DFT results

crystal & symmetry & theory & remark & result \\
\hline
Zr₃Co₃Ga & Cmcm, orthorhombic & DFT-r2SCAN & - & interband ε2 (3 eV) 15; interband ε2 (5 eV) 9.1 \\
La₄Pt₂Ag₅ & P2/m, monoclinic & DFT-r2SCAN & - & states at the Fermi level per eV per atom of its element (La 5d) 1.04; states at the Fermi level per eV per atom of its element (La 4f) 0.11; states at the Fermi level per eV per atom of its element (Pt 5d) 0.13; states at the Fermi level per eV per atom of its element (Ag 4d) 0.041 \\
NaLaIn₂Cl₆ & R3, rhombohedral & r2SCAN+rVV10 & - & mean electron effective mass 8.70 electron masses \\
Li₂B₂S₅ & Cmcm, orthorhombic & DFT-r2SCAN & - & mean electron effective mass 3.00 electron masses \\
LaPtSb & P3m1, trigonal & r2SCAN+rVV10 & - & electrons per atom (filled shells, La 5d) 2.0; band centre from the Fermi level (filled shells, La 5d) -2.75 eV; electrons per atom (filled shells, La 4f) 0.2; band centre from the Fermi level (filled shells, La 4f) -1.90 eV; electrons per atom (filled shells, Pt 5d) 9.1; band centre from the Fermi level (filled shells, Pt 5d) -3.35 eV \\
CaY₂Zn₆ & P6/mmm, hexagonal & DFT-r2SCAN & - & interband ε2 (0.5 eV) 101; interband ε2 (0.75 eV) 49; interband ε2 (1 eV) 26; interband ε2 (1.25 eV) 21; interband ε2 (1.5 eV) 18; interband ε2 (2 eV) 8.1 \\
Mn₂Rh & Cmcm, orthorhombic & DFT-r2SCAN & - & states at the Fermi level 0.45 per eV per atom \\
FePd₂ & Immm, orthorhombic & DFT-r2SCAN & metallic, and in good metals electrons carry most of the heat & bulk over shear modulus 3.92; longitudinal sound speed 4.73 km/s; transverse sound speed 2.06 km/s; mean sound speed 2.33 km/s; Debye temperature 286 K; minimum lattice thermal conductivity 0.84 W/(m K) \\
Y₁₀Si₃Se₇ & C2/m, monoclinic & DFT-r2SCAN & - & elastic constant (C44) 67.2 GPa; elastic constant (C55) 64.5 GPa; elastic constant (C66) 51.7 GPa; elastic constant (C15) -17.2 GPa; elastic constant (C25) 20.9 GPa; elastic constant (C35) 3.9 GPa \\
BaCu₂SiSeS₃ & P1, triclinic & DFT-r2SCAN & - & field gradient Vzz (Ba) 6.74 ×10²¹ V/m²; field gradient's asymmetry (Ba) 0.92; quadrupole coupling size (Ba) 38.5 MHz; highest NQR line (Ba) 21.8 MHz; field gradient Vzz (Si) -0.73 ×10²¹ V/m²; field gradient's asymmetry (Si) 0.15 \\
Sr2NiPt3Ge4 & P-4m2 & DFT-r2SCAN & - & nearest neighbours (Ni–Ge) 2.49 Å; nearest neighbours (Pt–Ge) 2.49 Å; nearest neighbours (Sr–Ni) 3.33 Å \\
CrThS₃ & Pnma, orthorhombic & DFT-r2SCAN & - & distance to the next valence band of its spin 0.00 eV \\
CsNa2SbCl6 & R3 & r2SCAN+rVV10 shifted to the HSE06 gap & - & onset of direct absorption at 1 per μm 4.57 eV; calculated onset above band gap 0.09 eV; onset of direct absorption at 10 per μm 4.57 eV; direct absorption at 589 nm 0.00 per μm; efficiency of an ideal solar cell 0.5 μm thick by direct absorption 0.0 % \\
Tl₂UOs₃O₁₂ & R3̄m, rhombohedral & DFT-r2SCAN & - & formation energy -1.56 eV per atom \\
V₁₀Si₆B & P3̄1m, trigonal & DFT-r2SCAN & - & bulk modulus 213 GPa \\
ErPdGa & Pnma, orthorhombic & DFT-r2SCAN & - & permittivity at 633 nm (ε1) -6.8; permittivity at 633 nm (ε2) 15 \\